Calculated properties

1. dissociative electron ionisation of an isolated MoO2I2 molecule giving neutral MoOI2, O⁺ and 2 outgoing electrons: r2SCAN-D4//ωB97X-D3(BJ) (remark: not checked against measurements) thermodynamic threshold (T = 0 K) 20.02 eV
2. third activated complex of the reaction in which H3PO4 splits the germanium–oxygen bond of Ge(OH)F2-OGe(OH)3 (a cluster mimicking GeO2) in aqueous solution, 3 further explicit waters, etchant at 1 mol/L, associative path; at this point: H transfer: B3LYP-D4/C-PCM Ge–O(leaving group) distance 1.919 angstrom, magnitude of the imaginary vibrational frequency 350 cm^-1
3. Ge in Fd-3m, slip by 1/2[1-10] on (111), in the shuffle set: LDA on r2SCAN geometries (remark: not checked against measurements) unstable SFE with out-of-plane relaxation only 1249 mJ/m²
4. LaCl3 (10-10), reaction La(OiPr)* + Cl* + iPrOH(g) → La(OiPr)2* + HCl(g) at a top La atom (originally bonded to 8 Cl), cell area 1.96 nm²: ωB97M-V//r2SCAN+rVV10 (remark: not checked against measurements) energy change on ligand uptake 0.34 eV
5. S substituting for Al at the coincidence interface of NiAl(110) with Ru(0001), one solute atom per 0.93 nm², matched at 8:15 surface cells, rotated by 30°, Ru strained by -0.2% and -2.2%: RPBE (remark: the same calculation in r2SCAN missed its lab check; an idealized interface, with no sites tried inside the Ru; the conductor would break within itself first) Rice-Wang change in work of separation per solute atom, solute on the Ru fracture surface (negative if embrittling) -1.98 eV
6. single Mg atom on suspended graphene with a hexavacancy (one C6 ring missing) whose 6 rim atoms are each saturated with one F, adatom at its adsorption site, supercell with 72 sheet atoms: r2SCAN+rVV10 adatom-side work function 3.56 eV
7. gaseous acnac, name: the neutral radical of the 4-methylamino-3-penten-2-onato ligand: r2SCAN-D4//ωB97X-D3(BJ) (remark: this method's mean absolute error is over its lab check's limit) electron affinity E(optimized neutral) − E(optimized anion) 2.23 eV
8. ZB GaN containing 4.17% yttrium (cation basis), fully relaxed, single Ga46Y2N48 SQS: DFT (LDA) (remark: not checked against measurements) cell parameter a 4.487 angstrom
9. glassy InGaZnO4, reaction Zn-O + H2O → Zn-OH + H-O of one molecule with one Zn-O bond, for one 1.89 Å Zn–O linkage taken as typical, its attacked Zn having 4 bonds to O and its outgoing O having 2 to Ga and 1 to Zn, at 114° and 128° to the linkage: PBE0-D3(BJ) on r2SCAN+rVV10 geometries (remark: barely checked against measurements; a learned potential made the glass; other bonds change too; probably about 0.2 eV too low, to judge by coupled cluster on molecules; the search is unsure in glasses with a metal; the attacked bond doesn't fully break) barrier height ΔE‡ relative to the infinitely separated molecule and glass 1.31 eV
10. RuAl in Pm-3m, (5 -1 1) surface, unreconstructed, vicinal to Al-ended (100), second lowest-energy edge termination in PBEsol at midway chemical potentials, whose least coordinated atom is Al with 4 neighbours, with 1 more Al atom per period than the crystal and its terraces would have: RPBE on rescaled PBEsol geometries (remark: not checked against measurements) WF 3.66 eV
11. the gas-phase silylation TiCl4 + SiHCl3 → Ti(SiCl3)Cl3 + HCl: r2SCAN-D4//ωB97X-D3(BJ) (remark: not checked against measurements) 298 K activation enthalpy for the singlet channel measured from the separated-reactant asymptote 188.1 kJ mol⁻¹
12. an antiparallel bilayer of HfS2 on GaS sliding from AbbA BaC to AbbA CbA stacking, sites lettered from the bottom, anions in capitals, strained to a common lattice: DFT (LDA) (remark: not checked against measurements; the LDA lacks long-range dispersion) interlayer binding energy (in AbbA CbA stacking) 10.93 meV/Å²
13. SiH3I adsorbed on Co/Si-terminated CoSi(100): detailed balance with unit sticking on rev-vdW-DF2 (remark: this method missed its lab check on binding energies; some starts fell apart, so it may be short-lived) log10 of the rate constant for desorption in s⁻¹ at 200 °C -4.4, log10 of the rate constant for desorption in s⁻¹ at 300 °C -0.7, log10 of the rate constant for desorption in s⁻¹ at 400 °C 1.8
14. In-Ga-Zn oxide (amorphous, 1:3:2 metal atomic ratio), Zn atom (bonded to 4 O; to 5 O without the defect; 2.53 Å from the defect) at an O vacancy (charge +2; the missing O was bonded to 2 In, 1 Ga and 1 Zn; nearest metals In at 2.1 Å, Ga at 2.2 Å, Zn at 2.5 Å, Zn at 3.6 Å and In at 3.6 Å): HSE06 on r2SCAN geometries (remark: such values missed their lab check; a learned potential made the glass) ⁶⁷Zn NQCC (C_Q) 17.8 MHz
15. wz-CoO(0001) with 5.7 bridging OH nm⁻², as a model of the native oxide on cobalt, reaction [C2H3O2]* + MoCl5 → Cl* + [C2H3O2]MoCl4* at a full inhibitor layer of acetic acid (bound by AcOH + OH* → C2H3O2* + H2O; 5.7 per nm²), less one molecule per cell,, supercell area of 1.40 nm²: r2SCAN+rVV10 (remark: not checked against measurements; from a constrained structure, not a true saddle; its electronic state is in doubt) apparent barrier (transition state vs. separated reactants) -1.06 eV, ETS − EIS, with the adsorbed state as initial state (IS) 0.43 eV
16. the reaction MoH2(Cp)* → MoH(Cp)* + H* on Si-terminated Mo3Si(110): harmonic transition-state theory on RPBE//rev-vdW-DF2 log₁₀ of the forward rate constant kf (s⁻¹) at 200 °C 11.7, log₁₀ of the forward rate constant kf (s⁻¹) at 300 °C 11.9, log₁₀ of the forward rate constant kf (s⁻¹) at 400 °C 12.1, log10 of the reverse rate constant in s⁻¹ at 300 °C, per site at unit coverages 11.9
17. the reaction CH2CHCHC* → CHCHCHC* + H* on Rh(211): RPBE//rev-vdW-DF2 activation barrier relative to the adsorbed reactant 0.80 eV
18. H* on clean Ru(0001), coverage of 0.99 nm⁻²: vdW-DF2 (remark: the same calculation in r2SCAN+rVV10 missed its lab check) E_slab+ads − E_slab − E_ads,free -2.77 eV, binding energy relative to ½ H2 (negative = more stable than ½ H2) -0.32 eV
19. barium–gold neutral-atom pair in isolation, lowest state identified, spin-unrestricted SCF: scalar-relativistic r2SCAN ⟨S^2⟩ at 1.5 Å separation 0.76, ⟨S^2⟩ at 1.6 Å separation 0.76, ⟨S^2⟩ at 1.8 Å separation 0.76, ⟨S^2⟩ at 2 Å separation 0.75, ⟨S^2⟩ at 2.2 Å separation 0.75, ⟨S^2⟩ at 2.4 Å separation 0.75
20. thermal ALD of Ni2Si on Ni-terminated δ-Ni2Si(100) (axes b < a < c) from Ni(iPr-dad)2, then SiCl4, then H2, doses: 10 Pa for 2 s then 100 Pa for 10 s then 100 Pa for 10 s, with 5 s purges, iPr-dad: 1,4-diisopropyl-1,4-diazabutadiene: a mean-field microkinetic model on RPBE//rev-vdW-DF2 (worse than guessing on published processes) (remark: this model missed its lab check; growth from the precursor alone may be false; the model has no sink for the precursor's carbon, so any that stays limits growth; no growth of Ni2Si; that may be false, as this functional puts deposition too far uphill) net Ni GPC at 400 °C 0.00 atoms/nm², net Si GPC at 400 °C 0.00 atoms/nm²
21. Hf impurity at the Sigma 3 (112) symmetric tilt boundary about [1-10] in bcc Mo, on a Mo site at a distance of 1.4 Å from the grain boundary plane, 1 solute atom per 0.73 nm² of boundary: DFT-r2SCAN (remark: this method missed its lab check) segregation energy relative to a substitutional site in bulk Mo (negative = favorable segregation) 0.11 eV
22. Ti2N in P4_2/mnm, C bound to the Ti vacancy, C with 6 Ti and 1 N neighbors: r2SCAN+rVV10 on rescaled r2SCAN geometries (remark: not checked against measurements; the lowest interstitial has a host atom off its site, which may take a high barrier to reach; in the undisturbed crystal it would dissolve less, bind to vacancies much more strongly and perhaps move faster) binding energy of interstitial carbon to the vacancy excluding ZPE (positive for attraction) 0.16 eV, Eb(C–vacancy) for interstitial C (positive = bound, incl. r²SCAN ZPE) 0.16 eV
23. In-Ga-Zn oxide (amorphous, 1:1:2 metal atomic ratio), In atom (neighbours O at 2.04, 2.10, 2.10, 2.25 and 2.37 Å; nearest metal Ga at 2.97 Å; 2.33 Å from the defect) at an O vacancy (charge +1; the missing O was bonded to 1 In and 2 Ga; nearest metals Ga at 1.8 Å, Ga at 1.8 Å, In at 2.3 Å, Zn at 3.1 Å and Ga at 3.4 Å): LAK on r2SCAN geometries (remark: not checked against measurements; a learned potential made the glass; the isotropic part lacks core polarization; this form is never the stable one in HSE06) isotropic ¹¹⁵In HFCC -53.8 MHz, weakest principal hyperfine coupling to the indium-115 nucleus -38.8 MHz, second-strongest principal hyperfine coupling to the indium-115 nucleus -60.2 MHz, ¹¹⁵In HFCC (largest-magnitude principal component) -62.5 MHz
24. 4H-SiC in P63mc, interstitial H next to interstitial N, 4H polytype, charge +1, spin 1/2, about Cs symmetry: r2SCAN on HSE06 geometries total spin population on the C atoms 0.40 electrons, total spin population on the H atoms 0.01 electrons, total spin population on the N atoms 0.43 electrons, total spin population on the Si atoms 0.16 electrons
25. one H2O molecule on free-standing monolayer 1H-MoS2 with one S vacancy in the upper face: r2SCAN+rVV10 (remark: r2SCAN+rVV10 missed its lab check on the few such cases measured) adsorption energy (in its physisorption well on the upper side, negative if bound) -0.218 eV
26. In-Ga-Zn oxide (amorphous, 1:4:1 metal atomic ratio), Ga atom (bonded to 4 O; 3.62 Å from the defect) at interstitial H (charge +1; as a hydroxyl; nearest metals Ga at 2.5 Å, Zn at 2.5 Å, In at 3.0 Å, Ga at 3.4 Å and In at 3.4 Å): HSE06 on r2SCAN geometries (remark: such values missed their lab check; a learned potential made the glass) C_Q(⁷¹Ga) -5.8 MHz
27. bare Co(0001) as against amorphous SiO2 with 4.1 × 10¹⁴ OH/cm², initial uptake of (benzene)(1,3-cyclohexadiene)ruthenium with no inhibitor, P_prec = 10 Pa: transition-state theory on r2SCAN+rVV10 (no better than guessing on published processes) (remark: this method missed its lab check on sticking probabilities; first steps on ideal surfaces, not a film's selectivity; one patch of a glass that a learned potential made; the limits are for a further step that takes 1 s or no time; the slab has a lower form; this approach missed its lab check on selectivity; uptake on Co(0001) may be too high; uptake on SiO2 may be too low) lower bound on log10 of the ratio of uptake rates, Co(0001) to SiO2, at 150 °C 1.6, lower bound on log10 of the ratio of uptake rates, Co(0001) to SiO2, at 250 °C 2.3, lower bound on log10 of the ratio of uptake rates, Co(0001) to SiO2, at 350 °C 2.8, upper limit of log10 of the uptake rate on Co(0001) over that on SiO2 at 150 °C 4.2, upper limit of log10 of the uptake rate on Co(0001) over that on SiO2 at 250 °C 7.1, upper limit of log10 of the uptake rate on Co(0001) over that on SiO2 at 350 °C 9.0
28. gas-phase reaction Hf(NMe2)3(NEt2) → Hf(NHEt)(NMe2)3 + C2H4: ωB97M(2)//PBE0-D3(BJ) (remark: not checked against measurements) enthalpy of reaction at 298 K 85.3 kJ mol⁻¹
29. formation of Mo(NH)I2* and I* from Mo(NH)I3* on the Mo/N-terminated β-Mo2N(001) slab: rev-vdW-DF2 (remark: the program warned about an electronic state) breaking Mo-I bond distance at the TS 3.20 angstrom, imaginary frequency of the transition state (magnitude, rigid slab) 24 cm^-1, q_ads(TS), net Bader charge -1.12 e, ΔE_ZPE‡ for the forward reaction -0.01 eV
30. hydroxylated bixbyite In2O3(111) surface with 3.4 bridging OH groups per nm², C atom (in C6H6N; bonded to N and 2 C) of the adsorbed product of the step OH* + aniline → NHPh* + H2O, surface coverage 0.56 nm⁻²: HSE06 ΔSCF on r2SCAN+rVV10 geometries (remark: the product may have lower forms) C 1s XPS binding energy referred to the vacuum level of the surface before adsorption and calibrated to a single measured peak 290.15 eV
31. monoclinic HfO2, Re substitutional on Hf, total spin moment of 2 μB in the +1 charge state and 3 μB in the 0 charge state: HISS (remark: a lower electronic state was found; such values missed their lab check) vertical emission energy for radiative capture of an electron by the defect in charge state +1 1.43 eV, vertical absorption energy for exciting an electron from the defect at charge 0 to the conduction band 4.79 eV
32. the reaction SiH2* → SiH* + H* on Si-terminated HfSi(210) (axes b < c < a): harmonic transition-state theory on optB88-vdW//rev-vdW-DF2 (remark: the same calculation in rev-vdW-DF2 missed its lab check on barriers) log₁₀ of the forward rate constant kf (s⁻¹) at 200 °C 7.6, log₁₀ of the forward rate constant kf (s⁻¹) at 300 °C 8.6, log₁₀ of the forward rate constant kf (s⁻¹) at 400 °C 9.3, log10 of the reverse rate constant in s⁻¹ at 300 °C, per site at unit coverages 10.9